Computed values

Al2CaGe2Zn2 [P-3m1] by phonons alone in PBEsol, at 300 K → electron mean free path at 300 K 18.7 nm
ScTi3N4 [Pm-3m] by phonons alone in PBEsol, at 300 K → electron mean free path at 300 K 5.0 nm
Mg12N3Sc2 [R-3m] by phonons alone in PBEsol, at 300 K → electron mean free path at 300 K 16.6 nm
B2C2Tb [P4/mbm] by phonons alone in PBEsol, at 300 K → electron mean free path at 300 K 11.5 nm